Simulation summary

Task: estimate the r²SCAN+rVV10 with HSE06 band edges result for orthorhombic ZrPtGe(001) deposited on rhombohedral KLuS2(0001) (remark: this method failed a lab check: a barrier's change between two metals on one substrate).
Answer: electron barrier 3.00 eV and hole barrier 0.279 eV

Task: estimate the HSE06+SOC result for the AlxGa1−xAs (x = 0.625)/InxGa1−xP (x = 0.4375) heterojunction, coherently strained to (001)-oriented GaAs.
Answer: electron barrier from the first layer into the second -0.125 eV, hole barrier from the first layer into the second 0.125 eV, calculated first layer's gap 1.95 eV and calculated second layer's gap 1.95 eV

Q: What does r²SCAN+rVV10 with HSE06 band edges give for Fm-3m YH2(110) on Pm-3m SrTiO3(100) (remark: this method failed a lab check: a barrier's change between two metals on one substrate)?
A: The electron barrier is 0.131 eV and the hole barrier is 3.20 eV.

Task: estimate the r²SCAN+rVV10 result for tetragonal TiAl(001) grown on loellingite FeAs2(101).
Answer: shortest distance across 2.37 Å and interface dipole 0.0346 eV